Simulation summary

compound, case, method, remark, "core-level Ge 3d5/2 binding energy (from the vacuum level of the adsorbate-free surface, calibrated to one measured line) [eV]", core-level Ge 3d5/2 binding-energy shift (relative to the substrate's own line) [eV]
"Ge(100)-p(2×2) (clean, buckled dimers)", "surface Ge atom (bonded to 3 Ge, and to C of the adsorbate; 0.4 Å below the adsorbate-free surface's top heavy atom) beside intact adsorbed hexafluorobutadiene, surface coverage 0.78 nm⁻²", PBEsol ΔSCF on r2SCAN+rVV10 geometries, "its lab check passed, but had no case like this; a 3p hole stands in for the 3d one", 33.57, -0.25